Simulation summary

We ran r²SCAN+rVV10 on CuAu-ordered In0.5Ga0.5Sb (210) (P-4m2, No. 115) and found that its γ_surf is 0.7 J m-2.
We ran HSE06 hybrid DFT on ordered Ba2.5Sr0.5In2O6 (Cmmm, No. 65) and found that its mean atomic volume is 17 Å³/atom.
When HfO5Y2 (Pnma, No. 62) (ion: H, by: interstitial, directions: 1) is calculated with a search for hops corrected in HSE06 (with a learned potential, which alone relaxed some or all structures), the HSE06 migration barrier of interstitial H along the lowest-energy path is 0.43 eV.
We ran r²SCAN+rVV10 on La3Te6Y (R3, No. 146) and found that its mean atomic volume is 40 Å³/atom.
We ran r²SCAN+rVV10 on In2O4Pd (P2_1/c, No. 14) and found that its formation energy per atom is -1.5 eV atom⁻¹.
When BiHf6N2 (P-31m, No. 162) is calculated with r²SCAN, with faces that a learned potential relaxed and DFT didn't, the energy of formation of a 5 nm nanocrystal based on surface slabs optimised with an ML potential instead of DFT is -0.563 eV atom⁻¹.
When AsKMo2O12V2 (P2_12_12_1, No. 19) is calculated with r²SCAN+rVV10, the net magnetic moment μ is 0.0 μB/atom.
We ran HSE06 hybrid DFT on Sr2IrTaO6 (I4/m) and found that its computed band gap is 3.0 eV.